Simulation summary

We ran transition-state theory on rev-vdW-DF2//r2SCAN+rVV10 on the reaction SbH3(g) → SbH2* + H* (dissociative adsorption) at the two atoms of one dimer (bare Si and bare Si) on otherwise H-passivated Si(001)-2×1 surface (2.36 nm² slab cell) (remark: r2SCAN+rVV10 missed its lab check on barriers) and found that its base-10 logarithm of the rate constant (s⁻¹) at 1000 °C, with the adsorbed state as the initial state is 11.8.

When the reaction Cl* + H* → HCl(g) (recombinative desorption) with one atom from each of two neighbouring top atoms that aren't dimerised (SiH-Cl and SiH-H) on silicon monolayer on germanium (001)-(2×1), hydrogen-passivated away from the reaction site (2.56 nm² slab cell) is calculated with transition-state theory on rev-vdW-DF2//r2SCAN+rVV10 (remark: r2SCAN+rVV10 missed its lab check on barriers; a lower path may exist), the base-10 logarithm of the barrier-crossing rate constant in s⁻¹ at 300 °C is -3.6, the base-10 logarithm of the barrier-crossing rate constant in s⁻¹ at 400 °C is -1.2 and the base-10 logarithm of the barrier-crossing rate constant in s⁻¹ at 500 °C is 0.7.

We ran transition-state theory on rev-vdW-DF2//r2SCAN+rVV10 on the reaction O-H* + SiMe3(NEt2) → O-SiMe2(NEt2)* + CH4 (first ligand exchange) on a-SiO2 with 4.1 OH/nm² (1.45 nm² slab cell) (remark: r2SCAN+rVV10 missed its lab check on barriers; one patch of a glass that a learned potential made) and found that its base-10 logarithm of the rate constant (s⁻¹) at 100 °C, with the adsorbed state as the initial state is -5.1, its base-10 logarithm of the rate constant (s⁻¹) at 200 °C, with the adsorbed state as the initial state is -1.3, its base-10 logarithm of the rate constant (s⁻¹) at 300 °C, with the adsorbed state as the initial state is 1.1 and its base-10 logarithm of the rate constant (s⁻¹) at 400 °C, with the adsorbed state as the initial state is 2.8.